Simulation summary

PW6B95-D3(BJ)//ωB97X-D3(BJ) predicts that the gas-phase oxygen transfer NbHCp2 + N2O → NbH(O)Cp2 + N2 (remark: the same calculation in ωB97M-V missed its lab check on activation energies; a far lower saddle may exist) has a singlet TS enthalpy relative to isolated reactants (T = 298 K) of -56.6 kJ/mol.
r²SCAN-D4//ωB97X-D3(BJ) gives the gas-phase oxidative addition Rh(CH2CHCH2)(CO)2 + H2S → RhH(CH2CHCH2)(SH)(CO)2 (remark: the same calculation in ωB97M-V missed its lab check on activation energies) a singlet TS enthalpy relative to isolated reactants (T = 298 K) of 46.7 kJ/mol.
PW6B95-D3(BJ)//ωB97X-D3(BJ) gives the gas-phase protolysis Si(CH3)3(N(CH3)2) + CH3CH2OH → Si(CH3)2(N(CH3)2)(OCH2CH3) + CH4 (remark: the same calculation in ωB97M-V missed its lab check on activation energies) a singlet TS enthalpy relative to isolated reactants (T = 298 K) of 173.0 kJ/mol.
ωB97M-V//ωB97X-D3(BJ) predicts that the gas-phase ligand-exchange reaction GeH4 + TiCl4 → GeH3Cl + TiHCl3 (remark: not checked against measurements) has a singlet TS enthalpy relative to isolated reactants (T = 298 K) of 142.0 kJ/mol.
r²SCAN-D4//ωB97X-D3(BJ) gives the gas-phase abstraction W((CH3)3CN)2(N(CH3)2)2 + H → W(CH3C(CH2)(CH3)N)((CH3)3CN)(N(CH3)2)2 + H2 (remark: the same calculation in ωB97M-V missed its lab check on activation energies) a ΔH‡(298 K) relative to separated reactants on the doublet surface of 9.0 kJ/mol.
r²SCAN-D4//ωB97X-D3(BJ) gives the gas-phase abstraction Ir(Me-amd)(CO)2 + NH2 → Ir(CH3NC(CH3)NCH2)(CO)2 + NH3 (Me-amd: N,N'-dimethylacetamidinate) (remark: the same calculation in ωB97M-V missed its lab check on activation energies) a ΔH‡(298 K) relative to separated reactants on the doublet surface of -43.7 kJ/mol.
ωB97M-V//ωB97X-D3(BJ) predicts that the gas-phase protolysis Pt(MeCp)(CH3)2(OH) + H2O → Pt(MeCp)(CH3)(OH)2 + CH4 (remark: this method missed its lab check on activation energies) has a singlet TS enthalpy relative to isolated reactants (T = 298 K) of 170.3 kJ/mol.
CCSD(T)//ωB97X-D3(BJ) gives the gas-phase formation of Nb(CH3CH2O)F4 and HF from NbF5 and CH3CH2OH by protonolysis (remark: the same calculation in ωB97M-V missed its lab check on activation energies; the saddle lies below the separated products; its basis overbinds saddles with such heavy atoms, so the barrier is probably too low) a singlet TS enthalpy relative to isolated reactants (T = 298 K) of -15.1 kJ/mol.